Computed values

Mg1 P4 Si2 Zn1 (space group I-4, No. 82), (100) facet
functional: r²SCAN
specific surface energy: 1.07 J m⁻²

spinel Na₂WO₄, (100) facet
functional: r²SCAN
remark: may be polar
specific surface energy: 1.40 J m⁻²

BaAlBO4 (space group Cm)
functional: HSE
calculated smallest direct band-gap energy Eg,dir: 6.16 eV

Co3 Fe1 Ni3 (space group P6₃/m, No. 176), (21-30) facet
functional: r²SCAN
specific surface energy: 2.42 J m⁻²

Cs2 F6 K1 Sb1 (space group Fm-3m, No. 225)
functional: HSE
calculated bandgap energy: 5.36 eV

As4 Mg1 Si2 Zn1 (space group I-4, No. 82)
functional: r²SCAN
elastic shear modulus: 39 GPa
E: 98.5 GPa

Fe1 Nd1 Ru1 (space group Imma, No. 74), (001) facet
functional: r²SCAN
work function: 3.10 eV

Ag3 K2 Rb1 Sb2 (space group R-3m, No. 166)
functional: r2SCAN+rVV10
heat of formation: -0.41 eV/atom

Mg5 S4 Se1 (space group I4/mmm, No. 139)
functional: derived from diffusion Monte Carlo on cohesion (with LDA's fixed nodes) and from the RPA on formation and cohesion (on r2SCAN's orbitals)
RPA underbinding in the cohesive energy: 0.13 eV/atom

B2 CoBe
functional: r²SCAN
remark: the magnetic order is undecided
max. atomic moment: 0.51 Bohr magnetons
saturation magnetization: 0.31 T
absolute value of the spin polarization at EF: 64 %
lowest energy among non-FM spin configurations, referenced to FM: 3 meV per magnetic atom

Rb6Au2Se (space group Immm), (121) surface
functional: r2SCAN+rVV10
work function: 1.89 eV

Ge2 S2 Te1 (space group Cc, No. 9)
functional: r2SCAN+rVV10
heat of formation: -0.11 eV/atom

Cu2 La2 Pb1 (space group Cmmm, No. 65)
functional: HSE
calculated bandgap energy: 0.00 eV

TiVP (space group Pnma)
functional: r2SCAN+rVV10
volume: 13.4 Å³/atom

Cr3Mn3Ni16Si7 (space group R3m), (10-14) surface
functional: r²SCAN
specific surface energy: 2.09 J m⁻²

CsCl-type CaCd
functional: r2SCAN+rVV10
heat of formation: -0.37 eV/atom

Ba2ScSbO6 (space group Fm-3m)
functional: r2SCAN+rVV10
mass density: 6.49 g/cm³
energy relative to competing phases: -150 meV atom⁻¹
cohesive energy: 5.90 eV/atom
experiment: Ba2ScSbO6 (tetragonal): density = 6.54 g/cm³

Al1 Fe1 Mn7 Ta3 (space group P3m1, No. 156)
functional: r²SCAN
remark: the magnetic order is undecided
max. atomic moment: 3.66 Bohr magnetons
saturation magnetization: 0.62 T
absolute value of the spin polarization at EF: 14 %
lowest energy among non-FM spin configurations, referenced to FM: -48 meV per magnetic atom

Cd2 Se3 Zn1 (space group Cmc2₁, No. 36)
functional: HSE06+D3
volume: 25.7 Å³/atom

zircon-type NbBO₄
functional: r2SCAN, harmonic
min. optical phonon freq. at Γ (DFT-r2SCAN, neg. if imag.): 150 cm⁻¹
frequency of the top phonon branch at Γ at the r2SCAN level, ignoring LO-TO splitting: 986 cm⁻¹
lowest cell-doubling phonon frequency (r2SCAN, negative if imaginary): 125 cm⁻¹
most negative vibrational frequency with the r2SCAN meta-GGA (0 if all frequencies are real): 0 cm⁻¹
highest lattice vibrational frequency from the r2SCAN meta-GGA: 1145 cm⁻¹
phonon DOS centroid (r2SCAN): 543 cm⁻¹

Cl2 F1 P1 (space group Pnma, No. 62)
functional: HSE
calculated smallest direct band-gap energy Eg,dir: 5.31 eV

Ni4AlGe3 (space group Cm)
functional: r²SCAN
magnetic moment: 0.00 μ_B/atom

Ca1 Sn3 Te4 (space group P4/mmm, No. 123)
functional: r2SCAN+rVV10
volume: 31.9 Å³/atom

Dy1 Ge1 Ni1 (space group Pnma, No. 62)
functional: r²SCAN
mass density: 9.31 g/cm³
energy relative to competing phases: -38 meV atom⁻¹
DOS(EF): 0.55 per eV per atom